Computed values

[PBEsol on HSE06 geometries] wurtzite AlN (P63mc), W on Al's site, charge -1, spin 2, about Cs symmetry, nucleus: N with 3 Al at 1.83 to 1.86 Å and 1 W at 2.16 Å, 2.16 Å from the atom with the most spin, mean of 2 alike (remark: sensitive to the k-mesh): isotropic ¹⁴N hfcc = 2.92 MHz, dipolar hyperfine coupling T of ¹⁴N (A∥ = A_iso + 2T) = -0.44 MHz, spin-up minus spin-down electron count in the atom's Voronoi cell = 0.172 electrons